rev-vdW-DF2 run on surface-bound CH3CH2CH3 on silicon-terminated Mo3Si(110) (remark: this method missed its lab check) finished: ΔE_ads (negative for stable adsorption) = -0.37 eV, formation energy relative to CH4(g) and H2(g) = 0.97 eV
r2SCAN+rVV10//rev-vdW-DF2 run on C2H4 adsorbed on Si-terminated ZrSi2(021) (axes c < a < b) (remark: the same calculation in rev-vdW-DF2 missed its lab check) finished: ΔE_ads (negative for stable adsorption) = -1.45 eV, formation energy relative to CH4(g) and H2(g) = 1.16 eV
RPBE-D3//r2SCAN+rVV10 run on imidazole adsorbed on amorphous Si3N4 with 4.3 NH2 and 4.3 NH per nm², intact molecule, surface coverage 0.86 nm^-2 (remark: not checked against measurements; one small patch, and a learned potential made the glass; the surface is metastable, as it has a lower form) finished: binding energy to the surface (negative if bound) = -0.97 eV
RPBE-D3//r2SCAN+rVV10 run on GaN(0001) with NH2 on three of every four top Ga atoms and NH3 on the fourth, with adsorbed AlCl3, intact molecule, surface coverage 0.95 nm^-2 (remark: not checked against measurements; the slab has an unscreened polarization field; counts from the monomer, though the vapour can be largely dimers) finished: binding energy to the surface (negative if bound) = -1.72 eV